Simulation summary

Q: What does DFT (r2SCAN) give for an Ag₄Sc(110) slab (space group I4/m, tetragonal)?
A: The surface energy per unit area is 1.34 J/m2.

Task: estimate the DFT (r2SCAN) result for a tetragonal erbium orthophosphate(100) slab.
Answer: surface energy per unit area 0.80 J/m2

Task: estimate the DFT (r2SCAN) result for the (10-17) surface of Ca2Al3Ge (space group R-3m).
Answer: surface energy per unit area 0.84 J/m2

Task: estimate the DFT (r2SCAN) result for the (21-31) surface of Ba12PtAu6 (space group R-3).
Answer: surface energy per unit area 0.35 J/m2

Task: estimate the DFT (r2SCAN) result for the (021) surface of TbY2Ni (space group Pnma).
Answer: surface energy per unit area 1.13 J/m2

Task: estimate the r²SCAN+rVV10 result for the (101) surface of Rb2ErCl5 (space group Pnma).
Answer: surface energy per unit area 0.20 J/m2

Q: What does DFT (r2SCAN) give for a Bi₇CoAl₈B₁₆O₄₈(010) slab (space group C2, monoclinic) (remark: may be polar)?
A: The surface energy per unit area is 0.93 J/m2.

Q: What does r²SCAN+rVV10 give for a Hf₅O₂(310) slab (space group C2/c, monoclinic)?
A: The surface energy per unit area is 2.38 J/m2.